Calculated properties

[G0W0@ωB97X-D3(BJ)//ωB97X-D3(BJ)] gaseous ZnEt2(SMe2), name: (dimethyl sulfide)diethylzinc (remark: not checked against measurements): binding energy of occupied level 14 (counted from the highest, with levels of like energy grouped) = 15.2 eV, binding energy of occupied level 15 (counted from the highest, with levels of like energy grouped) = 15.5 eV, binding energy of occupied level 16 (counted from the highest, with levels of like energy grouped) = 15.6 eV, binding energy of occupied level 17 (counted from the highest, with levels of like energy grouped) = 15.6 eV, binding energy of occupied level 18 (counted from the highest, with levels of like energy grouped) = 15.8 eV, binding energy of occupied level 19 (counted from the highest, with levels of like energy grouped) = 15.9 eV
[G0W0@ωB97X-D3(BJ)//ωB97X-D3(BJ)] gaseous MgCp(NCO), name: (cyclopentadienyl)(isocyanato)magnesium (remark: not checked against measurements): binding energy of occupied level 14 (counted from the highest, with levels of like energy grouped) = 32.5 eV
[G0W0@ωB97X-D3(BJ)//ωB97X-D3(BJ)] gaseous BPhCl2, name: dichloro(phenyl)borane (remark: not checked against measurements): binding energy of occupied level 14 (counted from the highest, with levels of like energy grouped) = 23.8 eV, binding energy of occupied level 15 (counted from the highest, with levels of like energy grouped) = 25.2 eV, binding energy of occupied level 16 (counted from the highest, with levels of like energy grouped) = 26.2 eV, binding energy of occupied level 17 (counted from the highest, with levels of like energy grouped) = 26.7 eV
[G0W0@ωB97X-D3(BJ)//ωB97X-D3(BJ)] gaseous MgCp(OtBu), name: (tert-butoxo)(cyclopentadienyl)magnesium (remark: not checked against measurements): binding energy of occupied level 14 (counted from the highest, with levels of like energy grouped) = 18.2 eV, binding energy of occupied level 15 (counted from the highest, with levels of like energy grouped) = 21.9 eV, binding energy of occupied level 16 (counted from the highest, with levels of like energy grouped) = 22.6 eV, binding energy of occupied level 17 (counted from the highest, with levels of like energy grouped) = 24.1 eV, binding energy of occupied level 18 (counted from the highest, with levels of like energy grouped) = 27.1 eV, binding energy of occupied level 19 (counted from the highest, with levels of like energy grouped) = 29.1 eV